DFT-PBEsol gives InPt4Ni3 (Pmmm, #47) an electronic DOS in a window of about ±0.4 eV centered on the Fermi energy of 1.204 states/eV per atom, a spin polarisation in the vicinity of the Fermi level of -36.34 % and a largest atomic spin magnetic moment of 0.686 Bohr magnetons.